r²SCAN gives the (10-11) La4InGa2 surface (R-3m) (4.5 Å thick) an average nearest-neighbor distance of 3.025 angstrom, a height difference between the highest and lowest nuclei in the film of 3.697 angstrom and a minimum nearest-neighbour distance of 2.986 angstrom.
HSE06 predicts that the (010) surface of LiMgCl2Br (P21/m) (9.4 Å film) has an average nearest-neighbor distance of 2.407 angstrom, a height difference between the highest and lowest nuclei in the film of 8.510 angstrom and a minimum nearest-neighbour distance of 2.303 angstrom.
r²SCAN gives the (110) Ti2NbSn surface (Ama2) (10.7 Å thick) an average nearest-neighbor distance of 2.682 angstrom, a height difference between the highest and lowest nuclei in the film of 9.198 angstrom and a minimum nearest-neighbour distance of 2.555 angstrom.
r²SCAN predicts that the (11-20) KPbBi surface (P6_3mc) (9.3 Å thick) has an average nearest-neighbor distance of 3.183 angstrom, a height difference between the highest and lowest nuclei in the film of 8.413 angstrom and a minimum nearest-neighbour distance of 3.016 angstrom.